formula, space group, functional, remark, formation energy [eV/atom]
CaRhSb2, #129, vdW-DF3-opt1, doubtful: it includes the strain energy of another functional's geometry, -0.69
BaNi3, R-3m, DFT-LDA, doubtful: it includes the strain energy of another functional's geometry, -0.01
Ca10LiIn, P-1, HSE06 hybrid DFT, -, -0.07
RuCo5Ni4, #6, r2SCAN+rVV10, doubtful: it includes the strain energy of another functional's geometry, 0.02
La4PSe3, #139, DFT (PBEsol), -, -1.95
Sn2PtSe6, #12, r2SCAN+rVV10, -, -0.46
SnGe3C2, #156, r2SCAN+D3(BJ)+SOC, doubtful: it includes the strain energy of another functional's geometry, 0.62
GaTaO4, #30, DFT-LDA, doubtful: it includes the strain energy of another functional's geometry, -2.77
La3PuBr12, #174, DFT (PBEsol), -, -2.08
Ba3SrNi2H8, #38, HSE06 hybrid DFT, -, -0.44
CuIn2Se3Cl, #8, r2SCAN meta-GGA, -, -0.72
Hf3Zn3N, Fd-3m, vdW-DF-cx, doubtful: it includes the strain energy of another functional's geometry, -0.88
Sc2Zn2Al, #127, DFT (PBEsol), -, -0.40
Sn2SO3, #166, MACE-MPA-0 (machine-learned potential), -, -1.28
GaGeO3, P-31m, r2SCAN meta-GGA, -, -1.85
Ni2PdSi4, #8, r2SCAN meta-GGA, -, -0.30